Relaxed structures from a DFT study of these cases:
- N on O's site with added F near the interface of amorphous HfO2 on amorphous In2O3
- N on O's site near the interface of amorphous HfO2 on amorphous In2O3

They can include metastable forms and reference structures, such as a clean host or a free molecule. Learned potentials proposed many of the starting structures, and made any amorphous part.

A periodic cell (Hf40In52NO157, charge +7), relaxed in r2SCAN:
250
Lattice="11 0 0 0 11 0 0 0 26.2338" pbc="T T T"
O 10.874 9.512 0.009
Hf 5.37 5.514 0.096
Hf 7.726 8.222 0.224
O 9.503 7.227 0.299
O 5.809 9.518 0.307
O 10.854 4.544 0.399
In 9.762 0.24 0.649
O 0.998 0.88 0.586
O 3.744 6.491 0.605
O 7.678 0.965 0.711
In 1.639 5.694 0.75
O 2.66 3.692 0.979
O 2.703 9.751 1.139
In 4.231 8.376 1.324
In 5.757 0.405 1.426
In 0.671 2.896 1.364
O 3.834 1.335 1.62
O 8.646 9.507 1.653
In 7.871 2.945 1.786
O 6.635 7.46 1.846
O 5.63 4.643 1.889
In 10.623 8.435 1.93
O 9.781 1.995 1.992
O 1.341 7.303 2.178
In 2.112 0.217 2.469
In 4.21 3.182 2.609
O 6.226 2.117 2.777
O 0.903 4.769 2.833
O 8.225 4.484 3.207
O 0.176 10.24 3.152
O 1.317 2.006 3.267
In 6.57 5.899 3.267
O 4.155 7.709 3.345
In 7.394 9.024 3.279
O 5.713 10.311 3.34
In 10.096 5.417 3.602
O 9.637 7.458 3.583
In 2.381 6.574 3.779
In 10.319 1.423 3.93
O 3.456 4.648 4.052
O 2.685 10.623 4.505
In 6.231 1.021 4.615
O 4.207 2.112 4.596
In 1.564 3.669 4.557
O 6.821 7.481 4.626
O 10.364 3.495 4.839
In 4.241 9.191 4.824
O 8.379 1.457 4.867
In 0.806 9.643 5.098
O 8.172 9.709 5.094
O 6.298 4.969 5.187
In 8.181 3.606 5.351
O 2.252 8.108 5.353
O 1.186 5.665 5.488
In 8.85 7.755 5.592
O 10.962 0.57 5.724
In 4.655 3.809 5.718
O 9.086 5.643 5.68
In 3.181 0.973 6.08
O 6.438 2.602 6.14
O 5.153 10.86 6.157
O 1.93 2.748 6.415
In 5.868 6.613 6.368
In 9.06 10.951 6.457
O 10.401 8.935 6.617
O 4.618 8.209 6.735
In 10.69 4.89 6.795
In 2.397 6.775 6.991
O 4.087 5.345 7.087
O 7.369 7.752 7.326
In 0.39 1.758 7.532
O 9.703 3.172 7.566
O 1.97 10.995 7.572
O 4.087 2.14 7.837
In 5.961 9.538 7.766
O 7.528 0.115 7.93
In 6.108 1.631 7.94
O 1.413 5.022 8.132
O 10.176 0.234 8.385
In 3.031 3.814 8.488
O 9.641 5.923 8.52
In 0.569 9.535 8.498
O 1.403 7.627 8.608
In 8.613 7.635 8.95
O 6.792 3.287 8.977
O 4.963 10.91 9.18
O 1.579 2.298 9.32
In 8.671 4.058 9.259
In 2.96 0.658 9.361
O 4.317 8.26 9.437
O 7.159 9.193 9.614
In 0.529 5.953 9.745
O 9.934 8.967 9.881
In 8.676 10.858 9.889
O 4.187 4.357 10.153
N 4.281 7.427 10.303
O 1.723 10.209 10.276
O 10.314 4.295 10.432
O 5.299 6.768 10.702
In 5.731 3.166 10.83
O 3.189 7.15 10.905
In 0.464 2.731 11.038
O 8.271 6.823 11.101
In 5.307 0.015 11.241
O 9.787 1.196 11.214
O 6.921 1.286 11.152
O 3.889 1.516 11.267
O 7.594 4.058 11.404
In 6.822 8.212 11.359
O 1.669 4.578 11.499
O 0.626 7.072 11.515
In 1.828 8.819 11.718
In 9.823 8.155 11.904
In 3.576 5.196 11.965
O 8.402 9.757 12.129
In 8.353 2.341 12.377
O 5.571 9.385 12.464
O 1.051 1.68 12.771
O 4.712 3.648 12.897
In 8.349 5.317 12.898
In 10.478 0.125 13
In 0.437 5.442 13.022
O 10.025 3.861 13.104
O 0.219 9.265 13.089
In 3.077 2.283 13.169
O 3.053 9.102 13.335
O 9.706 6.808 13.515
O 3.789 6.139 13.853
In 7.197 9.728 13.854
O 9.316 1.469 14.037
O 7.176 2.981 14.07
O 1.671 3.861 14.165
O 6.921 5.618 14.333
O 3.805 0.895 14.498
Hf 4.192 8.041 14.636
Hf 0.119 2.619 14.666
Hf 5.585 4.057 14.778
O 6.147 8.088 14.801
In 2.231 10.453 14.774
O 0.84 6.288 14.899
O 8.811 9.02 14.956
O 0.521 0.541 15.078
O 6.997 0.229 15.208
Hf 10.506 7.859 15.346
Hf 2.535 5.365 15.547
Hf 8.033 2.088 15.731
O 9.633 3.531 15.743
O 3.71 3.712 15.725
O 1.291 8.797 15.673
O 3.917 9.678 16.009
O 9.209 6.416 16.249
Hf 7.173 6.78 16.176
Hf 4.985 0.578 16.258
O 5.98 2.527 16.256
O 3.434 7.101 16.253
O 5.783 5.29 16.5
O 9.294 0.762 16.648
O 0.964 2.458 16.566
Hf 8.274 10.012 16.734
O 10.051 9.015 17.09
O 7.139 8.395 17.318
Hf 0.221 0.781 17.444
Hf 9.35 4.688 17.383
O 1.951 4.968 17.383
Hf 2.378 8.488 17.408
O 3.641 1.076 17.585
O 8.03 3.15 17.591
O 6.365 10.878 17.557
Hf 2.632 3.017 17.698
Hf 6.269 4.016 18
O 1.485 10.281 17.952
O 0.856 7.359 18.09
O 7.611 5.648 18.168
O 4.451 3.401 18.502
O 10.699 4.411 18.738
O 1.544 1.62 18.924
O 8.539 10.069 18.854
O 10.127 1.464 19.035
Hf 10.282 8.54 19.078
Hf 6.51 9.632 19.139
O 3.262 8.959 19.197
Hf 1.325 5.741 19.382
Hf 2.952 0.068 19.458
O 5.849 7.814 19.512
O 2.179 3.804 19.627
O 3.25 6.182 19.625
O 9.047 7.219 19.81
O 4.966 10.694 19.916
Hf 0.252 2.88 20.147
O 6.161 4.463 20.051
Hf 7.157 6.386 20.247
Hf 8.947 0.524 20.434
O 10.597 9.961 20.408
Hf 4.14 3.628 20.506
O 7.228 1.748 20.573
O 0.513 7.472 20.588
Hf 4.066 7.584 20.636
O 3.686 1.661 20.772
O 7.194 10.201 21.03
O 0.344 4.9 21.134
O 8.487 5.104 21.249
O 2.018 10.657 21.236
O 9.598 2.433 21.305
Hf 5.655 0.746 21.554
O 5.503 6.568 21.628
Hf 7.5 3.448 21.792
O 3.228 4.672 21.93
Hf 9.908 6.514 21.863
Hf 0.915 9.066 21.87
O 1.103 2.41 21.966
O 7.833 7.554 21.968
O 5.409 2.832 22.112
O 2.787 7.954 22.149
O 9.277 0.109 22.379
O 10.032 8.5 22.667
O 4.271 10.883 22.734
Hf 2.509 1.043 22.827
Hf 8.044 9.52 22.882
Hf 1.344 4.417 22.995
O 6.537 4.723 23.216
O 0.56 6.397 23.218
Hf 10.249 1.725 23.275
O 6.775 0.284 23.477
O 8.254 2.725 23.459
Hf 4.476 4.357 23.544
Hf 6.639 6.727 23.463
O 6.189 8.768 23.677
O 0.825 0.494 23.773
O 3.006 2.797 23.778
O 9.065 6.285 23.882
O 1.19 8.949 23.918
O 10.778 3.606 23.958
O 4.7 6.327 24.208
Hf 2.657 7.256 24.152
O 2.55 5.198 24.415
Hf 5.033 10.27 24.548
Hf 10.456 7.856 24.741
O 8.598 9.043 24.798
O 3.134 0.424 24.86
O 9.359 1.099 25.018
Hf 7.412 1.724 25.012
O 3.541 8.879 25.039
In 9.384 4.672 25.192
O 4.949 3.803 25.444
O 5.479 1.094 25.559
O 6.893 6.581 25.558
O 1.226 7.233 25.641
Hf 1.748 10.139 25.572
In 3.519 2.236 25.862
O 7.805 3.59 26.029

A periodic cell (Hf40In52NO157, charge +6, net moment 1 μB), relaxed in r2SCAN:
250
Lattice="11 0 0 0 11 0 0 0 26.2338" pbc="T T T"
O 10.882 9.508 0.009
Hf 5.371 5.51 0.109
Hf 7.73 8.213 0.232
O 9.51 7.221 0.303
O 5.82 9.505 0.303
O 10.866 4.544 0.392
In 9.775 0.237 0.643
O 1.018 0.875 0.58
O 3.75 6.498 0.616
O 7.696 0.956 0.701
In 1.643 5.701 0.768
O 2.672 3.695 0.983
O 2.722 9.742 1.139
In 5.777 0.399 1.422
In 0.687 2.896 1.356
In 4.256 8.375 1.353
O 3.849 1.331 1.614
O 8.647 9.502 1.653
In 7.89 2.944 1.79
O 5.627 4.644 1.904
O 6.643 7.441 1.863
In 10.62 8.436 1.935
O 9.801 1.997 1.973
O 1.342 7.313 2.199
In 2.135 0.216 2.468
In 4.223 3.169 2.631
O 6.247 2.105 2.764
O 0.907 4.784 2.83
O 0.183 10.248 3.138
O 8.223 4.49 3.212
O 1.34 2.013 3.257
In 6.547 5.886 3.312
In 7.407 8.995 3.29
O 5.729 10.292 3.314
O 4.168 7.702 3.367
In 10.094 5.434 3.604
O 9.605 7.477 3.588
In 2.394 6.567 3.794
In 10.349 1.415 3.914
O 3.473 4.636 4.077
O 2.688 10.622 4.501
In 6.255 0.992 4.601
O 4.237 2.091 4.573
In 1.571 3.68 4.556
O 6.789 7.476 4.667
O 8.419 1.421 4.816
O 10.371 3.499 4.81
In 4.246 9.182 4.856
In 0.809 9.639 5.085
O 8.132 9.696 5.116
O 6.31 4.959 5.242
O 2.261 8.117 5.35
In 8.224 3.588 5.353
O 1.205 5.678 5.488
In 8.822 7.753 5.631
O 10.973 0.56 5.717
O 9.107 5.656 5.674
In 4.691 3.755 5.772
In 3.194 0.977 6.076
O 6.529 2.551 6.099
O 5.146 10.814 6.125
O 1.898 2.744 6.405
In 5.843 6.605 6.425
In 9.05 10.957 6.44
O 10.39 8.949 6.589
In 10.712 4.935 6.803
O 4.577 8.201 6.816
In 2.448 6.805 7.006
O 4.086 5.368 7.087
O 7.33 7.771 7.391
In 0.384 1.76 7.516
O 9.715 3.204 7.533
O 1.997 0.015 7.593
O 4.2 2.343 7.553
In 5.912 9.57 7.817
O 7.523 0.126 7.93
In 6.144 1.685 7.945
O 1.416 5.045 8.137
O 10.165 0.252 8.36
In 3.007 3.792 8.443
O 9.628 5.981 8.516
In 0.526 9.54 8.471
O 1.377 7.657 8.559
O 6.817 3.388 8.919
In 8.567 7.663 9.023
O 4.94 0.085 9.112
In 8.709 4.098 9.233
O 1.591 2.291 9.299
In 2.869 0.586 9.465
In 0.546 6.008 9.739
O 7.13 9.289 9.699
O 4.466 8.458 9.945
O 9.907 8.995 9.868
In 8.694 10.895 9.906
O 4.089 4.146 10.175
N 4.172 7.252 10.228
O 1.586 10.177 10.288
O 10.337 4.348 10.41
In 5.802 3.267 10.798
O 2.996 7.014 10.792
O 5.157 6.537 10.882
In 0.485 2.783 11.021
O 9.786 1.341 11.131
O 6.897 1.405 11.126
In 5.353 0.047 11.182
O 8.197 6.963 11.173
In 6.498 8.1 11.245
O 3.736 1.305 11.342
O 7.625 4.148 11.384
O 1.66 4.582 11.536
O 0.527 7.087 11.515
In 1.889 8.741 11.672
In 9.797 8.256 11.932
In 3.586 5.19 11.952
O 8.626 10.031 12.171
In 8.377 2.418 12.371
O 5.689 9.504 12.487
O 1.008 1.71 12.769
In 10.453 0.153 12.904
O 4.697 3.605 12.881
In 8.345 5.408 12.89
In 0.422 5.466 13.018
O 9.989 3.92 13.111
O 0.332 9.334 13.066
In 3.057 2.249 13.159
O 3.113 8.998 13.312
O 9.702 6.88 13.534
In 7.29 9.752 13.79
O 3.853 6.065 13.911
O 9.328 1.495 14.02
O 7.15 2.972 14.051
O 1.661 3.855 14.18
O 6.925 5.604 14.344
O 3.746 0.859 14.509
Hf 0.117 2.611 14.669
Hf 4.229 8.009 14.666
In 2.178 10.381 14.665
Hf 5.562 4.057 14.757
O 6.184 8.091 14.795
O 0.843 6.286 14.898
O 8.829 9.025 14.956
O 0.541 0.551 15.107
O 7.006 0.213 15.201
Hf 10.499 7.843 15.368
Hf 2.533 5.347 15.542
Hf 8.021 2.078 15.704
O 9.62 3.525 15.741
O 1.276 8.79 15.683
O 3.697 3.686 15.751
O 3.897 9.649 16.001
Hf 4.958 0.55 16.227
O 5.967 2.514 16.235
Hf 7.172 6.771 16.174
O 9.208 6.399 16.258
O 3.427 7.083 16.273
O 5.774 5.285 16.498
O 9.286 0.756 16.641
O 0.942 2.477 16.585
Hf 8.253 10.013 16.723
O 10.036 9.011 17.098
O 7.149 8.376 17.33
Hf 0.225 0.766 17.414
Hf 9.342 4.664 17.383
O 1.954 4.961 17.391
Hf 2.384 8.494 17.396
O 6.338 10.845 17.54
O 3.64 1.053 17.581
O 8.015 3.131 17.583
Hf 2.635 3.006 17.684
Hf 6.259 4.002 17.985
O 1.464 10.261 17.982
O 0.857 7.354 18.087
O 7.607 5.629 18.173
O 4.453 3.373 18.509
O 10.694 4.401 18.742
O 1.55 1.607 18.917
O 8.527 10.076 18.851
O 10.133 1.451 19.026
Hf 10.287 8.537 19.074
Hf 6.507 9.623 19.132
O 3.271 8.949 19.194
Hf 1.328 5.731 19.37
Hf 2.951 0.06 19.451
O 5.85 7.804 19.515
O 2.179 3.793 19.626
O 3.253 6.165 19.636
O 9.052 7.213 19.809
O 4.968 10.692 19.916
O 6.159 4.453 20.048
Hf 0.258 2.866 20.133
Hf 7.159 6.374 20.24
Hf 8.951 0.516 20.425
O 10.587 9.952 20.416
Hf 4.14 3.618 20.504
O 7.23 1.74 20.573
O 0.517 7.469 20.589
Hf 4.067 7.575 20.635
O 3.684 1.652 20.781
O 7.191 10.191 21.032
O 0.349 4.897 21.132
O 8.488 5.096 21.249
O 2.02 10.648 21.235
O 9.604 2.426 21.297
Hf 5.658 0.736 21.55
O 5.506 6.559 21.63
Hf 7.501 3.44 21.788
O 3.231 4.662 21.933
Hf 9.911 6.509 21.858
Hf 0.916 9.061 21.87
O 1.107 2.404 21.963
O 7.838 7.546 21.968
O 5.413 2.823 22.113
O 2.789 7.947 22.15
O 9.277 0.104 22.377
O 10.033 8.494 22.671
O 4.277 10.873 22.735
Hf 2.517 1.037 22.823
Hf 8.047 9.513 22.879
Hf 1.346 4.413 22.988
O 6.54 4.715 23.217
O 0.56 6.391 23.221
Hf 10.257 1.717 23.263
O 6.781 0.276 23.478
O 8.26 2.72 23.455
Hf 4.478 4.353 23.547
Hf 6.643 6.719 23.463
O 6.191 8.76 23.673
O 0.832 0.484 23.763
O 3.013 2.789 23.781
O 9.066 6.277 23.883
O 1.192 8.94 23.92
O 10.784 3.597 23.955
O 4.703 6.322 24.212
Hf 2.661 7.25 24.152
O 2.554 5.193 24.41
Hf 5.039 10.262 24.548
Hf 10.459 7.848 24.742
O 8.597 9.03 24.8
O 3.141 0.418 24.86
O 9.372 1.094 25.011
Hf 7.423 1.716 25.009
O 3.546 8.875 25.03
In 9.393 4.662 25.188
O 4.954 3.802 25.449
O 5.489 1.087 25.558
O 6.892 6.574 25.564
O 1.232 7.229 25.646
Hf 1.761 10.128 25.574
In 3.528 2.231 25.866
O 7.815 3.582 26.03

A periodic cell (Hf40In52NO157, charge +7), relaxed in HSE06:
250
Lattice="11 0 0 0 11 0 0 0 26.2338" pbc="T T T"
O 10.873 9.5 0.019
Hf 5.339 5.517 0.101
O 10.892 4.501 0.334
O 9.513 7.227 0.33
Hf 7.746 8.205 0.265
O 5.788 9.516 0.332
In 9.766 0.227 0.649
O 0.993 0.878 0.583
O 3.723 6.499 0.619
O 7.69 0.946 0.711
In 1.622 5.672 0.769
O 2.677 3.677 0.987
O 2.668 9.755 1.133
In 4.193 8.397 1.283
In 5.776 0.407 1.436
In 0.678 2.882 1.353
O 3.858 1.336 1.63
O 8.67 9.514 1.678
In 7.913 2.931 1.777
O 5.613 4.682 1.904
O 6.7 7.472 1.884
In 10.65 8.432 1.941
O 9.798 1.972 1.991
O 1.326 7.237 2.219
In 2.129 0.222 2.463
In 4.229 3.199 2.611
O 6.254 2.141 2.742
O 0.844 4.693 2.788
O 0.239 10.204 3.146
O 8.249 4.494 3.191
O 1.331 1.994 3.258
In 6.599 5.912 3.268
O 4.172 7.799 3.311
In 7.432 9.041 3.309
O 5.776 10.351 3.375
In 10.127 5.441 3.614
O 9.678 7.462 3.602
In 2.464 6.612 3.781
In 10.355 1.443 3.929
O 3.438 4.682 4.053
In 1.575 3.683 4.514
O 2.73 10.642 4.515
In 6.256 1.094 4.594
O 4.25 2.18 4.567
O 6.877 7.485 4.623
O 8.413 1.449 4.82
O 10.365 3.49 4.847
In 4.296 9.248 4.81
In 0.86 9.63 5.075
O 8.205 9.683 5.143
O 6.26 5.026 5.179
In 8.192 3.643 5.266
O 2.324 8.097 5.362
O 1.155 5.667 5.456
In 8.895 7.743 5.608
O 10.987 0.545 5.696
O 9.108 5.626 5.685
In 4.668 3.841 5.764
In 3.229 1.029 6.055
O 6.537 2.665 6.09
O 5.207 0.001 6.176
O 1.91 2.732 6.345
In 5.884 6.68 6.359
In 9.079 10.997 6.408
O 10.506 8.886 6.569
O 4.755 8.36 6.701
In 10.711 4.833 6.772
In 2.351 6.731 6.959
O 4.093 5.462 7.073
O 7.426 7.734 7.336
In 0.46 1.723 7.497
O 2.043 0.029 7.572
O 4.213 2.436 7.573
O 9.825 3.132 7.626
In 6.023 9.661 7.743
O 7.585 0.22 7.911
In 6.145 1.727 7.894
O 1.431 4.991 8.13
O 10.246 0.188 8.317
In 0.588 9.478 8.433
In 3.064 3.844 8.517
O 9.681 5.903 8.521
O 1.427 7.591 8.589
O 6.88 3.334 8.972
In 8.614 7.589 8.965
O 4.983 0.112 9.163
In 8.764 4.046 9.238
O 1.651 2.288 9.299
In 2.908 0.575 9.43
O 4.337 8.362 9.566
O 7.199 9.291 9.553
In 0.546 5.951 9.729
O 9.939 8.941 9.841
In 8.779 10.84 9.794
O 4.212 4.357 10.186
O 1.676 10.114 10.227
N 4.295 7.469 10.36
O 10.36 4.291 10.456
O 5.313 6.835 10.747
In 5.848 3.337 10.819
O 3.206 7.125 10.899
In 0.515 2.728 10.993
O 8.243 6.909 11.084
O 9.73 1.217 11.156
In 5.29 0.149 11.259
O 6.794 1.495 11.291
In 6.834 8.343 11.293
O 3.645 1.343 11.353
O 7.67 4.155 11.42
O 1.682 4.578 11.505
O 0.614 7.059 11.505
In 1.826 8.795 11.716
In 9.827 8.173 11.886
In 3.566 5.173 12
O 8.411 9.77 12.148
In 8.368 2.408 12.389
O 5.601 9.491 12.418
O 0.976 1.711 12.748
In 10.44 0.152 12.95
O 4.678 3.614 12.907
In 0.423 5.431 13.003
In 8.335 5.372 12.955
O 0.221 9.323 13.008
In 3.033 2.251 13.197
O 9.986 3.908 13.156
O 3.039 9.06 13.336
O 9.705 6.841 13.501
O 3.763 6.114 13.873
In 7.181 9.712 13.86
O 9.293 1.471 14.017
O 7.182 3.018 14.097
O 1.662 3.834 14.16
O 6.875 5.636 14.337
O 3.74 0.873 14.535
Hf 0.095 2.61 14.664
Hf 4.152 8.02 14.665
Hf 5.56 4.048 14.783
O 6.102 8.099 14.808
In 2.183 10.413 14.762
O 0.801 6.248 14.892
O 0.507 0.54 15.044
O 8.761 8.964 14.979
O 6.979 0.21 15.21
Hf 10.461 7.811 15.373
Hf 2.498 5.341 15.552
Hf 8.005 2.065 15.729
O 3.689 3.705 15.744
O 1.241 8.768 15.665
O 9.618 3.486 15.776
O 3.858 9.652 16.018
O 5.95 2.5 16.245
O 9.169 6.364 16.242
Hf 7.141 6.771 16.187
Hf 4.952 0.558 16.264
O 3.384 7.079 16.267
O 5.766 5.272 16.502
O 9.278 0.731 16.638
O 0.959 2.434 16.56
Hf 8.246 9.989 16.743
O 10.005 8.963 17.104
O 7.112 8.373 17.337
Hf 0.2 0.777 17.445
Hf 9.317 4.651 17.399
O 1.919 4.943 17.388
Hf 2.338 8.484 17.411
O 3.627 1.053 17.602
O 7.988 3.126 17.59
O 6.334 10.839 17.553
Hf 2.617 3 17.699
O 1.452 10.271 17.95
Hf 6.242 4.003 18.006
O 0.824 7.342 18.1
O 7.586 5.623 18.176
O 4.435 3.373 18.513
O 10.675 4.388 18.747
O 1.529 1.605 18.924
O 8.515 10.055 18.859
O 10.114 1.447 19.036
Hf 10.25 8.514 19.093
Hf 6.49 9.611 19.147
O 3.234 8.948 19.195
Hf 1.305 5.719 19.382
Hf 2.933 0.051 19.468
O 5.827 7.798 19.529
O 2.167 3.786 19.627
O 3.218 6.184 19.629
O 9.011 7.205 19.831
O 4.949 10.667 19.933
O 6.136 4.448 20.057
Hf 0.242 2.861 20.152
Hf 7.131 6.37 20.275
Hf 8.937 0.503 20.442
O 10.578 9.938 20.412
Hf 4.127 3.596 20.512
O 7.219 1.73 20.593
O 0.478 7.451 20.595
Hf 4.042 7.574 20.642
O 3.674 1.632 20.785
O 7.184 10.185 21.038
O 0.336 4.877 21.134
O 2.003 10.637 21.248
O 9.6 2.393 21.309
O 8.468 5.082 21.257
Hf 5.652 0.72 21.561
O 5.481 6.569 21.646
Hf 7.477 3.433 21.807
O 3.223 4.648 21.925
Hf 9.889 6.494 21.879
Hf 0.895 9.045 21.878
O 1.103 2.391 21.968
O 7.82 7.525 21.997
O 5.397 2.812 22.114
O 2.761 7.942 22.154
O 9.271 0.08 22.385
O 10.018 8.473 22.678
O 4.268 10.873 22.748
Hf 2.514 1.035 22.828
Hf 8.033 9.5 22.898
Hf 1.339 4.4 22.985
O 6.518 4.716 23.214
O 0.553 6.379 23.215
Hf 10.245 1.696 23.272
O 6.767 0.263 23.486
O 8.247 2.7 23.46
Hf 4.458 4.348 23.549
Hf 6.617 6.719 23.491
O 6.177 8.759 23.686
O 0.834 0.477 23.778
O 3.003 2.787 23.786
O 10.768 3.581 23.927
O 9.071 6.257 23.909
O 1.168 8.927 23.931
O 4.69 6.315 24.232
Hf 2.632 7.247 24.162
O 2.553 5.19 24.388
Hf 5.027 10.263 24.56
Hf 10.447 7.832 24.755
O 8.589 9.008 24.806
O 3.142 0.428 24.87
O 9.363 1.074 25.018
Hf 7.419 1.7 25.018
O 3.52 8.879 25.043
In 9.4 4.625 25.171
O 4.948 3.799 25.449
O 5.489 1.081 25.569
O 6.87 6.584 25.585
O 1.212 7.194 25.65
Hf 1.727 10.158 25.56
In 3.539 2.229 25.873
O 7.838 3.558 26.032

A periodic cell (Hf40In52NO157, charge +6, net moment 1 μB), relaxed in HSE06:
250
Lattice="11 0 0 0 11 0 0 0 26.2338" pbc="T T T"
O 10.88 9.502 0.013
Hf 5.351 5.526 0.106
O 10.908 4.498 0.33
O 9.517 7.226 0.312
Hf 7.75 8.212 0.256
O 5.798 9.517 0.318
In 9.778 0.229 0.646
O 1.003 0.877 0.587
O 3.737 6.51 0.619
O 7.7 0.948 0.704
In 1.634 5.671 0.747
O 2.682 3.681 0.986
O 2.685 9.75 1.128
In 4.22 8.402 1.302
In 5.787 0.409 1.434
In 0.686 2.885 1.375
O 3.863 1.334 1.625
O 8.671 9.508 1.67
In 7.924 2.928 1.781
O 5.616 4.683 1.904
O 6.698 7.46 1.871
In 10.647 8.418 1.94
O 9.806 1.964 1.996
O 1.319 7.21 2.213
In 2.136 0.208 2.472
In 4.237 3.191 2.618
O 6.263 2.139 2.743
O 0.841 4.667 2.803
O 0.248 10.18 3.135
O 8.264 4.491 3.185
O 1.331 1.977 3.272
In 6.611 5.905 3.273
O 4.179 7.795 3.318
In 7.44 9.025 3.311
O 5.79 10.341 3.345
In 10.144 5.437 3.649
O 9.654 7.451 3.593
In 2.474 6.589 3.769
In 10.351 1.429 3.943
O 3.437 4.663 4.053
In 1.573 3.663 4.542
O 2.724 10.62 4.516
In 6.252 1.064 4.597
O 4.254 2.158 4.558
O 6.857 7.477 4.631
O 8.407 1.427 4.81
In 4.298 9.221 4.849
O 10.352 3.46 4.874
In 0.861 9.605 5.072
O 8.209 9.665 5.135
O 6.285 4.999 5.172
In 8.177 3.635 5.257
O 2.337 8.065 5.342
O 1.138 5.636 5.458
In 8.885 7.728 5.629
O 10.967 0.511 5.701
O 9.119 5.613 5.684
In 4.689 3.812 5.766
In 3.244 1 6.067
O 6.549 2.628 6.092
O 5.179 10.926 6.133
O 1.917 2.694 6.365
In 5.89 6.653 6.384
In 9.049 10.977 6.423
O 10.509 8.85 6.534
In 10.693 4.811 6.811
O 4.745 8.328 6.758
In 2.401 6.687 6.935
O 4.13 5.447 7.033
O 7.431 7.695 7.355
In 0.463 1.654 7.508
O 4.25 2.428 7.522
O 2.041 10.978 7.57
O 9.915 3.095 7.699
In 5.973 9.665 7.812
O 7.548 0.201 7.91
In 6.18 1.763 7.944
O 1.462 4.984 8.131
O 10.214 0.12 8.318
In 0.543 9.439 8.414
In 3.013 3.73 8.515
O 1.44 7.599 8.498
O 9.656 5.835 8.565
O 6.996 3.336 8.98
In 8.552 7.51 9.028
O 4.964 0.146 9.194
O 1.634 2.195 9.305
In 2.853 0.443 9.477
In 8.956 3.817 9.45
In 0.518 6.071 9.628
O 7.215 9.293 9.589
O 9.943 8.847 9.814
In 8.791 10.856 9.868
O 4.46 8.419 9.964
O 4.175 4.186 10.159
O 1.589 10.004 10.242
N 4.192 7.219 10.276
O 10.601 4.418 10.595
O 9.488 1.762 10.682
In 5.928 3.424 10.78
O 3.016 6.958 10.811
In 0.493 2.604 11.011
O 5.172 6.575 10.952
In 6.481 8.211 11.14
O 8.141 7.026 11.159
In 5.229 0.218 11.315
O 3.442 1.143 11.434
O 6.709 1.567 11.394
O 7.734 4.214 11.431
O 0.583 6.955 11.523
In 1.89 8.68 11.726
O 1.922 4.093 11.867
In 9.811 8.221 11.859
In 3.66 5.178 11.972
O 8.734 10.133 12.108
In 8.377 2.413 12.406
O 5.745 9.585 12.431
O 0.772 1.603 12.839
O 4.697 3.593 12.915
In 0.446 5.307 12.904
In 8.323 5.428 12.996
In 2.893 2.354 13.108
O 0.319 9.149 13.111
O 9.929 3.939 13.229
O 3.142 9.017 13.327
O 9.594 6.964 13.518
In 10.33 10.872 13.486
In 7.3 9.794 13.745
O 3.845 6.074 13.927
O 9.243 1.496 14.059
O 7.177 3.06 14.12
O 1.558 3.832 14.348
O 6.843 5.646 14.367
O 3.677 0.978 14.514
Hf 0.044 2.601 14.71
O 0.844 6.324 14.734
Hf 4.257 8.012 14.665
In 2.256 10.423 14.704
Hf 5.52 4.071 14.764
O 6.231 8.148 14.77
O 9.034 9.362 14.808
O 6.972 0.224 15.186
O 0.527 0.489 15.191
Hf 10.521 7.849 15.257
Hf 2.482 5.38 15.533
Hf 7.964 2.105 15.748
O 1.274 8.819 15.677
O 9.582 3.513 15.807
O 3.663 3.744 15.797
O 3.92 9.676 15.973
Hf 4.939 0.585 16.219
O 5.921 2.528 16.249
O 9.159 6.405 16.193
Hf 7.129 6.758 16.197
O 3.405 7.119 16.262
O 5.726 5.301 16.522
O 0.914 2.446 16.616
O 9.272 0.78 16.66
Hf 8.255 10.038 16.702
O 9.964 8.925 17.051
O 7.128 8.418 17.28
Hf 9.306 4.696 17.396
O 1.89 4.982 17.376
Hf 2.349 8.504 17.399
Hf 0.203 0.777 17.472
O 6.338 10.892 17.532
O 3.6 1.047 17.57
O 7.966 3.171 17.612
Hf 2.611 3.032 17.663
Hf 6.213 4.028 18
O 1.419 10.252 18.016
O 0.843 7.369 18.093
O 7.573 5.664 18.164
O 4.431 3.341 18.525
O 10.659 4.425 18.753
O 8.527 10.094 18.823
O 1.54 1.618 18.942
O 10.113 1.478 19.052
Hf 10.257 8.538 19.052
Hf 6.502 9.65 19.11
O 3.275 8.977 19.174
Hf 1.308 5.742 19.367
Hf 2.94 0.076 19.456
O 5.846 7.831 19.502
O 2.165 3.815 19.61
O 3.224 6.21 19.619
O 9.02 7.232 19.81
O 4.967 10.706 19.918
Hf 0.245 2.886 20.143
O 6.122 4.48 20.051
Hf 7.135 6.398 20.259
Hf 8.945 0.52 20.438
O 10.563 9.95 20.403
Hf 4.121 3.607 20.508
O 7.226 1.75 20.595
O 0.478 7.471 20.581
Hf 4.052 7.606 20.618
O 3.67 1.645 20.8
O 7.198 10.2 21.018
O 0.34 4.899 21.133
O 8.47 5.103 21.238
O 2.005 10.649 21.24
O 9.604 2.417 21.315
Hf 5.659 0.738 21.555
O 5.49 6.609 21.629
Hf 7.484 3.452 21.799
O 3.226 4.667 21.924
Hf 9.895 6.513 21.862
Hf 0.894 9.062 21.862
O 1.109 2.413 21.964
O 7.831 7.54 21.988
O 5.403 2.829 22.108
O 2.766 7.96 22.133
O 9.276 0.098 22.385
O 10.022 8.489 22.672
O 4.275 10.886 22.742
Hf 2.518 1.048 22.819
Hf 8.04 9.515 22.886
Hf 1.34 4.418 22.978
O 6.517 4.737 23.199
O 0.564 6.402 23.204
Hf 10.252 1.716 23.268
O 6.775 0.275 23.481
O 8.245 2.72 23.458
Hf 4.46 4.36 23.547
Hf 6.615 6.738 23.477
O 6.182 8.776 23.67
O 0.838 0.497 23.771
O 3.012 2.797 23.784
O 10.769 3.602 23.923
O 9.084 6.266 23.898
O 1.173 8.945 23.918
Hf 2.636 7.262 24.141
O 4.689 6.331 24.216
O 2.553 5.203 24.388
Hf 5.031 10.273 24.554
Hf 10.454 7.844 24.743
O 8.59 9.015 24.796
O 3.146 0.437 24.866
O 9.372 1.089 25.016
Hf 7.428 1.71 25.015
O 3.524 8.891 25.023
In 9.407 4.646 25.178
O 4.953 3.814 25.447
O 5.496 1.09 25.567
O 6.874 6.593 25.569
O 1.223 7.209 25.639
Hf 1.738 10.16 25.56
In 3.545 2.236 25.872
O 7.848 3.567 26.035
